Ba2Mg2ScBi4 (space group C2/m); r²SCAN+SOC (remark: doubtful: it includes the strain energy of another functional's geometry); ΔEf: -0.8 eV per atom
CoNbTiSi2 (space group C2/m, No. 12); DFT (r2SCAN); electronic DOS in a window of about ±0.4 eV centered on the Fermi energy: 0.576 states/eV per atom
PdCoCaGe2 (space group I-4m2, No. 119), Pd_Co⁰ center, 25-atom simulation cell; DFT (PBEsol); electronic DOS in a window of about ±0.4 eV centered on the Fermi energy: 0.608 states/eV per atom; spin polarisation near the Fermi level: 0.54 %; total spin magnetic moment of the cell: 2.835 μB; largest on-site spin moment: 0.617 μB
diamond cubic Sn, Fe_Sn center, 3.12% Fe doping; DFT (PBEsol); electronic DOS in a window of about ±0.4 eV centered on the Fermi energy: 0.293 states/eV per atom; largest on-site spin moment: 2.921 μB
Co12Zr2P7 (space group P-6, No. 174), Se_P center (site 1 of 3), 1 out of 14; DFT (r2SCAN); electronic DOS in a window of about ±0.4 eV centered on the Fermi energy: 0.426 states/eV per atom; total spin magnetic moment of the cell: 15.56 μB; largest on-site spin moment: 1.290 μB
Ta2Hf2C3 (space group R3m, No. 160); PET-OMAD-S (machine-learned potential); ΔEf: -0.8 eV per atom
ordered PdIn0.5Ga0.5 (space group P6_3/mmc, No. 194); PET-OMAD-S (machine-learned potential); K0: 127 GPa
Cu3TiS4 (space group I-42m, No. 121), V_Ti⁰ center, 32-atom simulation cell; optPBE-vdW; electronic DOS in a window of about ±0.4 eV centered on the Fermi energy: 0.728 states/eV per atom